r²SCAN+rVV10 run on dimerized (100) face of Si₀.₅Ge₀.₅, each dimer carrying OH on its silicon atom and H on its germanium atom, with the OH groups zigzagging from side to side along the row, N atom (in C8H25N4Zr; bonded to H, 2 C and Zr) of reacted Zr(NMe2)4 (turned into C8H25N4Zr (with H from the slab, on O)), surface concentration Γ = 0.82 nm⁻² (remark: one random arrangement of the alloy; other products may be lower) finished: r(N-H) = 1.02 Å, r(N-C) = 1.47 Å, r(N-Zr) = 2.54 Å, perpendicular height above the outermost heavy atom of the adsorbate-free substrate = 2.1 Å
transition-state theory with Eckart tunneling on CCSD(T)//ωB97X-D3(BJ) run on the gas-phase ligand exchange SnH3(CH3) + BH3 → SnH4 + BH2CH3 (remark: not checked against measurements; its basis overbinds saddles with such heavy atoms, so the barrier is probably too low) finished: log10 k at 100 °C (high-pressure limit, k in cm³ molecule⁻¹ s⁻¹) = -19.2, log10 k at 200 °C (high-pressure limit, k in cm³ molecule⁻¹ s⁻¹) = -17.9, log10 k at 300 °C (high-pressure limit, k in cm³ molecule⁻¹ s⁻¹) = -17.0, log10 k at 400 °C (high-pressure limit, k in cm³ molecule⁻¹ s⁻¹) = -16.4
rev-vdW-DF2 run on splitting of SiH(CH₃)₃* into SiH(CH₃)₂* and CH₃* on the (111) face of iridium with preadsorbed fluorine at 11.6 × 10¹⁴ cm⁻², 1.03 nm² of surface per periodic cell (remark: this method missed its lab check on clean surfaces' barriers; an adsorbed state may be short-lived; only an estimate, as no saddle converged) finished: Ea from the adsorbed reactant = 0.58 eV
HSE06 on r²SCAN geometries run on amorphous In-Ga-Zn-O (In:Ga:Zn = 5:1:6), H atom (neighbours In at 1.92 Å (which has 4 O), In at 2.16 Å (5 O); nearest O at 2.53 and 2.68 Å) at an O vacancy holding one H (charge 0; as H on metal; the missing O was bonded to 1 In, 1 Ga and 1 Zn; nearest metals Zn at 1.7 Å, Ga at 1.8 Å, In at 2.3 Å, Zn at 3.4 Å and Zn at 3.5 Å) (remark: not checked against measurements; a learned potential made the glass; it may ionize in a larger cell; this form is never the stable one in HSE06) finished: ¹H Fermi contact hyperfine coupling = 61.3 MHz, ¹H hyperfine coupling tensor principal component (smallest in magnitude) = 58.2 MHz, ¹H A-tensor principal value (middle by absolute value) = 59.2 MHz, principal value of A(¹H) with the largest magnitude = 66.6 MHz
DFT-r2SCAN run on Pb (Fm3̄m, no. 225), cleavage on the (100) plane, interlayer spacing 2.50 Å at the cleavage plane (remark: not checked against measurements) finished: relaxed work of separation W_sep in the 1×1 surface cell (both surfaces combined) = 0.713 J/m², unrelaxed work of separation (both surfaces combined) = 0.807 J/m², theoretical cohesive strength for rigid-block separation = 4.41 GPa, opening displacement at peak traction = 0.72 Å, unrelaxed work of separation per bond broken = 0.16 eV
r²SCAN on HSE06 geometries run on m-HfO₂, strontium–sulfur defect pair (Sr_Hf–S_O), charge -1, spin 1/2, on the O site with 3 Hf at a mean 2.08 Å, about C1 symmetry, nucleus: S with 2 O at 2.33 to 2.56 Å, 3 Hf at 2.44 to 2.73 Å and 1 Sr at 2.92 Å, part of the defect and with the most spin (remark: this charge is never the stable one) finished: ³³S quadrupolar coupling constant CQ = -28.7 MHz, integrated spin magnetization in the atom's Voronoi volume = 0.557 electrons
spin-polarized r²SCAN+rVV10 on geometries relaxed without spin run on zero-bias MIM junction of FE Hf₀.₅Zr₀.₅O₂(001) (Pca2_1) with Mo(110) on both sides, 8 cation planes thick, ordered alloy, bcc Mo strained to fit the film, abrupt single-domain model, polarization counted from cubic fluorite, with Ti in place of the metal of the electrode's first plane at its top interface, at the top electrode (remark: the same calculation in r2SCAN+rVV10 missed its lab check; a band edge is near the Fermi level in r2SCAN+rVV10, so carriers may spill into the film; electrons in the film probably pin an interface's barrier; includes any change in the interface's bonding) finished: switching-induced shift of the electron injection barrier (P away from minus toward the electrode) = 0.79 eV
rev-vdW-DF2 run on single Hf_Ti substitution 0.2 Å below the (100) surface of TiN finished: height h of Hf above the top atoms of the bare surface = -0.02 Å, Hf displacement from the ideal lattice site = 0.15 Å, d_min(Hf–N) = 2.08 Å, d_min(Hf–Ti) = 3.05 Å, partial charge on Hf from Bader analysis = 2.05 e, maximum relaxation distance of any host atom = 0.06 Å
rev-vdW-DF2 run on 4H-SiC(0001), with one OH on each top Si atom, ordered monolayer of the aminosilane C10H17NSi (O-H* + R-SiMe2(NMe2) → O-SiMe2R* + HNMe2, R = phenyl), areal density 2.04 nm⁻², 1-molecule supercell (remark: this kind of calculation missed its lab check; on the hexagonally stacked one of this polytype's two terraces; such changes were mostly too negative; the uncoated slab has two close forms, which differ in work function; the reference surface relaxed to a lower form) finished: work function change upon coating (vacuum level shift, no band bending) = -0.36 eV
RPBE run on Pd diffusion along the Σ7 (21-30)[0001] symmetric tilt grain boundary in hcp Ru (remark: the same calculation in r2SCAN missed its lab check) finished: segregation energy from the Ru lattice interior, most stable bulk site as reference (negative = stable segregation) = -0.79 eV
RPBE on r²SCAN geometries run on MoP (P-6m2), Os migration by the vacancy mechanism, on P's site, paired with a vacancy of P (remark: the same calculation in r2SCAN missed its lab check; an upper bound) finished: activation energy for diffusion with a frozen-in vacancy concentration = 1.22 eV
DFT-r2SCAN run on amorphous In-Ga-Zn-O (In:Ga:Zn = 1:3:6), O atom (bonded to 1 In, 2 Ga and 1 Zn; 4.00 Å from the defect) at an O vacancy holding two H (charge +2; as one H on metal and a hydroxyl; the missing O was bonded to 3 In and 1 Zn; nearest metals In at 2.2 Å, In at 2.4 Å, Zn at 2.5 Å, In at 3.1 Å and In at 3.2 Å) (remark: not checked against measurements; a learned potential made the glass; without the cell's charged background, about 0.2 eV higher per unit of positive charge; with the core hole its sign may differ) finished: initial-state O 1s core-level binding energy shift relative to the O average in the defect-free film = 0.96 eV, initial-state O 1s core-level binding energy shift relative to the same atom in the defect-free structure = 0.05 eV
HISS run on β-Si₃N₄, germanium–carbon defect pair (Ge_Si–C_Si), spin-polarized, total moment 1 μB at charge state +1 and 0 μB at charge state 0, not the lowest-energy structure but a metastable one at charge state 0 (remark: such values missed their lab check) finished: reorganization energy in charge state 0, from the optimized geometry of charge state +1 = 1.61 eV
DFT-PBEsol run on AlNi (Pm3̄m, no. 221), kink in the step along [1-11] on the (110) surface, non-reconstructed vicinal (10 7 2̄), kinks 11.6 Å apart, terraces 8.5 Å wide, Al-poor kink (ΔN_Al = −0.5 vs. crystal plus terraces), averaged over Al sites with CN = 8 (cutoff 2.98 Å) finished: displacement Δz from the ideal bulk site along the outward normal of the vicinal surface = -0.06 Å, mean signed deviation of bond lengths from their bulk values = -0.8 %
r²SCAN on HSE06 geometries run on ordered Hf₀.₅Zr₀.₅O₂ (Pc, no. 7), strontium–silicon defect pair (Sr_Hf–Si_Hf), polar orthorhombic phase, Hf and Zr in alternate (001) planes, charge -1, spin 1/2, about C1 symmetry, nucleus: O with 2 Hf at 2.07 to 2.12 Å and 1 Zr at 2.15 Å, 2.56 Å from the atom with the most spin (remark: this charge is never the stable one) finished: electric quadrupole interaction constant eQV_zz/h of O-17 = 1.38 MHz, integrated spin magnetization in the atom's Voronoi volume = 0.056 electrons
LAK ΔSCF on r²SCAN geometries run on amorphous Al₂O₃ MIM capacitor with W(110) electrodes, mean line of the regular W atoms inside the electrode in a stack (remark: one small model of the interface; the stack has a lower, rebuilt form) finished: W 4f7/2 core-electron binding energy (CEBE) from the Fermi level, with one-line calibration to experiment = 31.18 eV
DFT-HSE06 run on oxygen interstitial (O_i) in amorphous In-Ga oxide with In:Ga = 2:1, where the defect of charge 0 is a peroxide species, first O coordinated to Ga at 1.92 Å and In at 2.18 Å, second to In at 2.15 and 2.26 Å (remark: a learned potential made the glass; not checked against measurements, and a related check on crystals missed; the RPA puts such levels lower in energy; one site in one model) finished: (0/2−) thermodynamic transition level below the conduction band edge = 0.80 eV
RPBE//rev-vdW-DF2 run on H₂ adsorbed on CHC-precovered Rh(111) with 4.0 CHC per nm², 1.01 nm² of surface per periodic cell (remark: the same calculation in rev-vdW-DF2 missed its lab check on clean surfaces; the surface itself rearranges; an adsorbed state may be short-lived; it may split as it lands) finished: ΔE_ads relative to the clean surface (positive = weaker adsorption) = 0.20 eV
PBEsol ΔSCF on HSE06 geometries run on SiO₂/Si(001), Si atom (bonded to 3 O at 1.60 to 1.62 Å and 1 Br at 2.20 Å; bonded to the added Br; 3.2 Å into the amorphous SiO2 from the interface) at a Si dangling bond (backed by three O) with added Br (charge 0; 2.9 Å into the amorphous SiO2 from the interface) in a stack (remark: atoms' shifts narrowly missed their lab check; one small model of the interface; the frozen core made Si's shifts 12% too large in test molecules) finished: Si 2p binding energy shift with respect to the same atom without the defect = 0.69 eV, Si 2p binding-energy shift excluding final-state screening, vs. the same atom with no defect = 0.97 eV, final-state contribution to the Si 2p core-level shift relative to the same atom without the defect = -0.28 eV
ωB97X-D3(BJ) run on transition state of the gas-phase abstraction Co(tmeda)Cl2 + O → Co(CH3N(CH2)CH2CH2N(CH3)CH3)Cl2 + OH, quartet path; tmeda: tetramethylethylenediamine finished: length of the breaking C–H bond = 1.32 Å, MBO of the breaking C–H bond = 0.53, length of the forming O–H bond = 1.17 Å, Mayer bond index for the forming O-H bond = 0.51
DFT-PBEsol run on Cu/Cu via interface, fcc (111) on both sides, with 28.6 O atoms/nm² at the interface, bottom-up stacking order, aligned close-packed rows, the two electrodes twinned with respect to each other (remark: the same calculation in r2SCAN missed its lab check; an idealized interface; the parted faces rebuild; a lower structure may exist) finished: work of separation along the weakest cleavage plane = 1.03 J/m²
HSE06 ΔSCF on r²SCAN+rVV10 geometries run on bare In0.5Ga0.5As(110), C atom (bonded to 3 H and C; one of 2 alike) of intact adsorbed acetylacetone (enol), coverage 0.69 per nm² (remark: its lab check passed, but had no case like this; the alloy is an ordered stand-in; less sure, as electrons probably drifted into a level that the hole pulls down) finished: C 1s binding energy (referenced to the vacuum level of the adsorbate-free surface, calibrated to one measured line) = 290.43 eV
r²SCAN+rVV10 run on polar orthorhombic (Pca21) HfO2 with Ca on 6.25% of the cation sites and compensating vacancies on 3.12% of the O sites, (111) film at 0% biaxial strain, one quasi-random Hf30Ca2O62 cell, uniform polarization reversal with oxygen crossing the cation planes, through Pbcm (remark: this method missed its lab check; real films switch at far lower fields) finished: forward intrinsic coercive field (maximum-slope estimate from the switching path) = 19.9 MV/cm, backward-switching intrinsic Ec, from the steepest gradient of the energy–polarization path = 19.0 MV/cm
DFT-HSE06 run on ordered Ga₀.₈₇₅Al₀.₁₂₅As (F4̄3m, no. 216), nickel dopant on an aluminum site, alloy with ordered site occupancies (remark: a charge may not be stable; this method missed its lab check) finished: lowest stable charge state = -2 e
optB88-vdW//rev-vdW-DF2 run on SiH₂Cl adsorbed on a Co/Si-terminated CoSi(100) slab already carrying 3.2 Me-amd per nm², 1.56 nm² cell, Me-amd: N,N'-dimethylacetamidinate (remark: the same calculation in rev-vdW-DF2 missed its lab check on clean surfaces; the layer has a lower arrangement that the search missed) finished: energy of formation from SiH₄(g), HCl(g) and H₂(g) = -1.62 eV
DD-PBE0 on HSE06 geometries run on ZnGaInO₄ (P2/m, no. 10), fluorine–tungsten defect pair (Fᵢ–W_In), Ga and Zn ordered in rows, charge +1, spin 1/2, on the In site with 6 O at a mean 2.19 Å, about Cs symmetry, nucleus: F with 2 In at 2.19 Å, 3 O at 2.21 to 2.46 Å and 1 Ga at 2.33 Å, part of the defect, 3.52 Å from the atom with the most spin (remark: sensitive to the k-mesh; rough, as it's sensitive to the k-mesh) finished: isotropic part of the fluorine-19 hyperfine coupling = -5.02 MHz, anisotropic hf coupling A_aniso of ¹⁹F (A∥ = A_iso + 2A_aniso) = -2.51 MHz
r²SCAN+rVV10 run on (111) face of silicon with one hydrogen atom chemisorbed on each outermost atom, band of the C-C stretch of CH3 bonded to C (mixed with the N-C stretch of CH2 bonded to C and N; the lower in wavenumber of 2 such; 3 modes per cell) at the reacting site after the step Si-H* + Hf(NEtMe)4 → Si-Hf(NEtMe)3* + HNEtMe, cell covering 1.2 square nanometres (remark: the product may have lower forms) finished: intensity-weighted mean harmonic frequency = 894 cm-1, harmonic wavenumber with deuterium substituted for hydrogen = 739 cm-1
DFT-r2SCAN run on amorphous In-Ga-Zn oxide (In:Ga:Zn = 1:3:2), Zn atom (bonded to 4 O; 3.62 Å from the defect) at an O vacancy holding two H (charge 0; as two H on metals; the missing O was bonded to 2 Ga and 2 Zn; nearest metals Zn at 1.9 Å, Ga at 2.0 Å, Ga at 2.1 Å, Zn at 2.4 Å and Zn at 3.4 Å) (remark: not checked against measurements; a learned potential made the glass; with the core hole its sign may differ) finished: initial-state Zn 1s core-level binding energy shift relative to the Zn average in the defect-free film = 0.14 eV, initial-state Zn 1s core-level binding energy shift relative to the same atom in the defect-free structure = -0.11 eV
DFT (LDA) run on a parallel bilayer of H-WTe2 on ZrS2 in AbC AbA stacking, sites lettered from the bottom, anions in capitals, strained to a common lattice (remark: not checked against measurements; rough, as the gap is nearly or fully closed) finished: VBM relative to the vacuum level above = -5.020 eV, CB edge position vs. top vacuum level = -5.040 eV
HSE06 ΔSCF on r²SCAN+rVV10 geometries run on fluorinated (111) surface of cubic bixbyite In₂O₃ with 3.4 bridging F atoms per nm², Si atom (in C3H9Si; bonded to 3 C, and to F of the surface) of reacted SiMe3Cl (split into C3H9FSi (with F from the slab, with no bond to the surface) and Cl (on In)), surface concentration Γ = 0.56 nm⁻² (remark: not checked against measurements; other products may be lower) finished: Si 2p3/2 XPS chemical shift vs. Si bonded to 3 C and one Cl in gas-phase TMCS = 0.29 eV
LC-ωPBE-D3(BJ)/SMD//B3LYP-D4 run on hydrolysis of the Si–O bond in the SiO₂ cluster model SiF₃-OSiH₃ by H2O in aqueous solution, associative pathway in pure water, 2 extra explicit H2O (remark: this method missed its lab check) finished: ΔG‡(25 °C, largest rise from reactants or any earlier minimum) = 37.0 kJ/mol, log10(k_Eyring/s⁻¹) per bond at 25 °C in pure water = 6.3
RPBE ΔSCF on r²SCAN+rVV10 geometries run on pristine (001) facet of C54-type TiSi₂, surface Ti atom (bonded to 8 Si, and to Cl of the adsorbate; level with the adsorbate-free surface's top heavy atom; one of 3 alike) beside reacted SiMeCl3 (split into CH3Cl2Si (on Si and Ti) and Cl (on Ti)), surface concentration Γ = 0.64 nm⁻² (remark: its lab check passed, but had no case like this; the thin slab distorts; the surface is metastable, as it has a lower form; other products may be lower) finished: Ti 2p3/2 chemical shift referenced to the substrate's own Ti 2p3/2 line = 0.54 eV